crystal & symmetry & method & maximum M$_{2}$ (longitudinal acoustic mode) [10⁻¹⁵ s³/kg] & maximum Brillouin figure of merit n⁷p²/(ρv) [10⁻⁹ m² s/kg] & orientation-averaged dn/dp [10⁻³ per GPa] & maximum stress-optic constant C [per TPa] \\
\hline
CuZn3InS5 & P1 & r2SCAN+rVV10 & 6.81 & 61.7 & -1.78 & 20.61 \\
InCs$_{2}$Br$_{5}$ & #107 & r2SCAN+rVV10 & 66.70 & 505 & 54.78 & 29.28 \\
NaCl-type barium monoxide & - & r2SCAN+rVV10 & 2.48 & 67.0 & 2.59 & 7.17 \\
CuPO$_{4}$ & #15 & r2SCAN+rVV10 & 25.62 & 962 & 7.40 & 90.25 \\
bismuth tantalate (BiTaO$_{4}$) & #52 & r2SCAN+rVV10 & 10.10 & 445 & 6.27 & 10.71 \\
Al$_{2}$InP$_{3}$ & #9 & r2SCAN+rVV10 & 6.38 & 10.5 & -4.68 & 17.93 \\
Na3AlF6 & P21/c & r2SCAN+rVV10 & 0.26 & 10.4 & 2.33 & 1.34 \\
orthorhombic LaYO3 & Pnma & r2SCAN+rVV10 & 0.45 & 36.8 & 1.32 & 3.99 \\
cubic hafnium(IV) nitride & - & r2SCAN+rVV10 & 2.53 & 247 & 2.62 & 4.43 \\
Sc$_{4}$Y$_{3}$LaO$_{12}$ & #6 & r2SCAN+rVV10 & 0.09 & 27.4 & 0.56 & 3.45 \\
MgCd2Te3 & Cc & r2SCAN+rVV10 & 8.76 & 24.8 & -2.53 & 46.2 \\
Sc$_{2}$TeSe$_{2}$ & #71 & r2SCAN+rVV10 & 112.98 & 4491.8 & 43.50 & 25.5 \\
CaCuSeF & P4/nmm & r2SCAN+rVV10 & 3.74 & 115.8 & 1.39 & 13.3 \\
ZrPbO$_{4}$ & #13 & r2SCAN+rVV10 & 8.99 & 226 & -4.44 & 18.88 \\
CsCuZrS3 & Cmcm & r2SCAN+rVV10 & 24.21 & 1255 & 22.20 & 16.77 \\
Sn$_{2}$BeMgP$_{4}$ & #82 & r2SCAN+rVV10 & 13.86 & 91.7 & -5.27 & 20.4 \\
Cd$_{2}$SeS & #156 & r2SCAN+rVV10 & 7.74 & 9.0 & -3.62 & 34.2 \\
Ga$_{4}$CdSb$_{4}$S & #160 & r2SCAN+rVV10 & 136.32 & 6676.4 & -45.90 & 28 \\
beryllium diphosphide (BeP$_{2}$) & #15 & r2SCAN+rVV10 & 4.93 & 1045.7 & 4.68 & 13.5 \\